First-principles data

According to r2SCAN with HSE06's shift, amorphous Ta48Hf29Ba23 oxide (remark: a learned potential made the glass) has a calculated Tauc gap of 4.93 eV and a refractive index at 633 nm of 2.006.
At the r2SCAN+rVV10 level, a-CH (atomic ratio C:H = 53:47, ρ = 1.831 g/cm³) (remark: a learned potential made the glass) shows a Young's modulus of 115 GPa, a mean coordination of 3.45, a mean bond length of 1.472 Å, a formation energy of 0.0992 eV/atom and a pressure of 10 GPa.
At the r²SCAN level, amorphous Zr87Sc13 oxynitride with 49% N (remark: a learned potential made the glass) shows a static dielectric constant of 27.4.
According to r²SCAN, Ti-Al metallic glass (30 at.% Al, balance Ti) (remark: a learned potential made the glass) has a density of 4.103 g/cm³, a mean coordination of 12.2, a mean bond length of 2.870 Å and a formation energy of -0.133 eV/atom.
According to r2SCAN+rVV10, amorphous N52Si48 at 3.041 g/cm³ (remark: a learned potential made the glass) has a Young's modulus of 259 GPa, a mean bond length of 1.805 Å, a formation energy of -0.918 eV/atom and a pressure of 0.0089 GPa.
At the r2SCAN+rVV10 level, Si–C–H glass (25 at.% Si, 61 at.% C and 14 at.% H, density 2.290 g/cm³) (remark: a learned potential made the glass) shows a Young's modulus of 163 GPa, a mean coordination of 3.53, a mean bond length of 1.753 Å, a formation energy of 0.372 eV/atom and a pressure of 0.45 GPa.
According to r2SCAN+D3, a-Te0.43As0.31Sb0.17Si0.09 (remark: a learned potential made the glass) has a formation energy of 0.0481 eV/atom.
According to r²SCAN, amorphous Si40Te60 (remark: a learned potential made the glass) has a static dielectric constant of 11.4.
According to r2SCAN with HSE06's shift, amorphous silicon aluminum boron oxynitride (Si0.65Al0.19B0.16O0.482N0.895) (remark: a learned potential made the glass) has a calculated Tauc gap of 4.74 eV and a refractive index at 633 nm of 1.873.
According to r2SCAN with HSE06's shift, a-Sb0.38Se0.36Te0.2As0.06 (remark: a learned potential made the glass; this method failed a lab check: Tauc gap, between like materials) has a calculated Tauc gap of 0.971 eV.
At the r2SCAN+rVV10 level, a-Si0.83B0.17Ox (remark: a learned potential made the glass) shows a density of 2.191 g/cm³, a Young's modulus of 54.6 GPa, a mean coordination of the cations of 3.82, a mean bond length of 1.585 Å and a formation energy of -2.90 eV/atom.
According to r2SCAN+rVV10, a-Si-C-N-B (14 at.% C, 12 at.% N and 8 at.% B, balance Si, ρ = 2.284 g/cm³) (remark: a learned potential made the glass) has a Young's modulus of 133 GPa, a mean bond length of 2.092 Å, a formation energy of 0.0531 eV/atom and a pressure of -4.4 GPa.
At the r2SCAN+rVV10 level, a-Hf0.67Sr0.33O1.67 (remark: a learned potential made the glass) shows a density of 7.688 g/cm³, a Young's modulus of 106 GPa, a mean coordination of the cations of 6.31, a mean bond length of 2.269 Å and a formation energy of -3.62 eV/atom.
At the r2SCAN with HSE06's shift level, a-Nb0.73La0.2Si0.07O2.27 (remark: a learned potential made the glass) shows a calculated Tauc gap of 4.32 eV and a refractive index at 633 nm of 2.124.
According to r2SCAN with HSE06's shift, a-Si0.51Ti0.23Al0.21B0.05O1.87 (remark: a learned potential made the glass) has a calculated Tauc gap of 4.69 eV and a refractive index at 633 nm of 1.643.
At the r2SCAN with HSE06's shift level, a-SiCNH (atomic ratio Si:C:N:H = 45:23:11:21, ρ = 2.408 g/cm³) (remark: a learned potential made the glass; this method failed a lab check: refractive index) shows a refractive index at 633 nm of 2.616.
At the r2SCAN with HSE06's shift level, a-Te0.56Sb0.44 (remark: a learned potential made the glass) shows a refractive index at 1550 nm of 5.366.
At the r2SCAN+rVV10 level, a-Te0.4As0.26Ge0.2P0.14 (remark: a learned potential made the glass) shows a density of 4.988 g/cm³, a Young's modulus of 26.2 GPa, a mean coordination of 2.86, a mean bond length of 2.549 Å and a formation energy of 0.102 eV/atom.
At the r²SCAN level, a-B0.63Al0.21Zn0.16O1.42 (remark: a learned potential made the glass) shows a static dielectric constant of 5.83.
According to r2SCAN+rVV10, a-Te0.81In0.14Sb0.05 (remark: a learned potential made the glass) has a density of 5.849 g/cm³, a Young's modulus of 20.8 GPa, a mean coordination of 2.73, a mean bond length of 2.873 Å and a formation energy of -0.0451 eV/atom.
According to r2SCAN+rVV10, amorphous lanthanum zirconium oxynitride (La0.9Zr0.1O0.791N0.506) (remark: a learned potential made the glass) has a density of 6.019 g/cm³, a Young's modulus of 69.5 GPa, a mean coordination of the cations of 5.49, a mean bond length of 2.431 Å and a formation energy of -2.71 eV/atom.
According to r2SCAN with HSE06's shift, a-Si0.51B0.34La0.15O1.75 (remark: a learned potential made the glass) has a refractive index at 633 nm of 1.585.
At the r2SCAN with HSE06's shift level, amorphous Ge31Si28Se33Te8 (remark: a learned potential made the glass; this method failed a lab check: Tauc gap, between like materials) shows a calculated Tauc gap of 0.956 eV.
At the r²SCAN level, a-Te0.58Se0.22Ge0.2 (remark: a learned potential made the glass) shows a static dielectric constant of 27.6.